Simulation summary

CuHg2GaS4 [#82] by HSE06 -> calculated E_gap 1.0 eV
RbNbO3 [P4mm], (210) surface by r2SCAN -> specific surface energy 0.8 J/m2
HfRe (311) [#227] by PBEsol -> specific surface energy 2.5 J/m2
Na3InSb2 [#72] by r²SCAN+rVV10 -> ΔEf -0.5 eV/atom
tricopper arsenide (11-20) [#194] by r²SCAN+rVV10 (remark: perhaps lowered by a distortion) -> specific surface energy 1.1 J/m2
Cr3TeSe3 [#176] by r2SCAN -> mass per unit volume 5.07 g/cm³, signed distance to the hull of all other phases (positive above) 106 meV per atom, cohesive energy per atom 3.53 eV/atom, DOS at EF 0.34 per eV per atom
La2(O2)3 (11-26) [#167] by r2SCAN (remark: perhaps lowered by a distortion) -> specific surface energy 0.8 J/m2
Ce3(PO4)4 [#2] by r²SCAN+U -> B0 86 GPa
Li4Sr4Sb3As [Pmc21] by r2SCAN -> shear elastic modulus 27 GPa, tensile modulus 66 GPa
Y2Sc2O (100) [#123] by r²SCAN+rVV10 -> specific surface energy 1.2 J/m2
Li6TlSn8Br24 (20-1) [#5] by r2SCAN (remark: perhaps lowered by a distortion) -> specific surface energy 0.1 J/m2
Ag2InTe3 [Imm2], (101) surface, slab: large by the study of adsorption in BEEF-vdW (on RPBE's structures) -> σ(E_ads) of COOH from the BEEF-vdW ensemble 0.24 eV
Pt5Si4 (011) [#11] by LDA -> specific surface energy 1.6 J/m2
Fe3Ir (110) [#225] by RPBE -> hydrogen adsorption energy calculated with the RPBE functional -0.52 eV, nitrogen adsorption energy calculated with the RPBE functional -0.48 eV, RPBE adsorption energy difference E_ads(H) − E_ads(N) -0.04 eV
MgB2C2 [#58] by r2SCAN -> ΔEf -0.2 eV/atom
Cu2Cd5GaS8 [#111] by r2SCAN (remark: the magnetic order is undecided) -> magnetic moment per atom 0.1 μB per atom
Ta2NbCo3Si3 (101) [#44], spin polarisation off by r2SCAN (remark: may be polar) -> specific surface energy 2.7 J/m2
In6RuSi2O8 [Fm-3m] by r2SCAN -> shear elastic modulus 42 GPa, tensile modulus 112 GPa
AgAuSc2O4 [#187], N substituting for O by r²SCAN, against HSE06's band edges -> acceptor transition level of the dopant relative to the valence-band maximum 0.39 eV, ionization energy of the deepest defect level, measured from the nearer band edge 0.39 eV
AgIn3Sb2Te2 [#115] by HSE06+D3 -> volume per atom 33 Å3/atom
Ni9Si16 [#225] by r2SCAN -> mass per unit volume 5.10 g/cm³, signed distance to the hull of all other phases (positive above) 73 meV per atom, cohesive energy per atom 4.96 eV/atom, DOS at EF 0.26 per eV per atom
NaCl-type yttrium monohydride by r2SCAN -> ΔEf -0.4 eV/atom
Sc2Fe2RuAl (110) [#12] by r2SCAN -> workfunction 3.1 eV
Fe2Sc3Ga2O10 [R-3m] by r2SCAN -> ΔEf -2.7 eV/atom